crystal, symmetry, case, functional, result
In4Se3, Pnnm, -, "the study of doping limits (r²SCAN, against HSE06's band edges)", n-type Fermi-level pinning position below the conduction band edge -0.16 eV; p-type Fermi level limit above Ev 0.39 eV
Ga2SiTe, I-42d, "V_Te (q = 0), Te-rich conditions", DFT (r2SCAN), formation energy 3.34 eV
Al5Co(100), I4/mcm, non-spin-polarized, DFT (r2SCAN), E_vac − EF 4.29 eV
B2HfO6Zn, R-3, -, r²SCAN+rVV10, atomic volume 9.7 Å^3/atom
O6RuY2, P21/c, -, r²SCAN+rVV10, formation energy -2.60 eV per atom
Pt15Si8Zn, I-4m2, -, DFT (r2SCAN), computed band gap 0.00 eV
Bi2GaSe4(0001), R-3m, -, optB88-vdW, surface energy γ 0.19 J m⁻²
BaSe2, C2/c, -, r²SCAN+rVV10, elongation ratio of the Wulff shape 1.04; equilibrium morphology flatness 1.243; proportion of the equilibrium particle surface occupied by the dominant facet type 55 %; area-weighted mean surface energy from the Wulff construction 0.42 J m⁻²; E_f of a 5 nm nanoparticle -1.508 eV per atom; sphericity of the Wulff shape 0.84
WC-type SeZr(11-20), P-6m2, slab: large, DFT (r2SCAN), r²SCAN adsorption energy of H -1.11 eV
BaAu2Se2, I41/amd, -, hybrid DFT (HSE06), computed lowest direct bandgap 2.32 eV
NbO4Ta, C2/m, -, QSGW, computed band gap 1.53 eV
double perovskite Ca2FeO6W(010), P21/c, -, r²SCAN+U, E_ads(H) on an anion -0.05 eV
B2Mg3O8Ti, P21/m, -, hybrid DFT (HSE06), computed lowest direct bandgap 1.63 eV
CuHgInTe3, Cm, (51-2) surface, r²SCAN+rVV10, surface energy γ 0.40 J m⁻²
AlCo2Ge(331), Fm-3m, -, DFT (r2SCAN), E_vac − EF 4.46 eV
Pb2TeO5, C2/c, (100) surface, DFT (r2SCAN), surface energy γ 0.34 J m⁻²
CuPt-ordered GaAlAs2, R3m, (11-20) surface, DFT (r2SCAN), ionization potential (IP) 5.38 eV
Ca2In2O5, Pnma, -, DFT (r2SCAN), clamped-ion permittivity ε∞ computed with the r2SCAN functional 3.90
B2Os2Sr, I4/mmm, -, DFT (r2SCAN), net magnetization 0.00 μB/atom
Au4Cu15Ge, P4/mmm, -, DFT (r2SCAN), shear modulus 47 GPa; Young's modulus 129 GPa
Hf3ZrC4, Pm-3m, -, DFT (r2SCAN), crystallographic density Dx 11.09 g/cc; ΔE vs. competing phases 3 meV per atom; crystal binding energy relative to isolated atoms 8.00 eV per atom; electronic DOS g(EF) 0.12 per eV per atom
InNb3O9, C2/c, -, r²SCAN+rVV10, formation energy -2.55 eV per atom
CaGa4Ni(021), Cmcm, non-spin-polarized, DFT (r2SCAN), E_vac − EF 3.47 eV
Cu3Tb8Te16, P1, "V_Cu (q = 0), Cu-rich conditions", r²SCAN+rVV10, formation energy -0.26 eV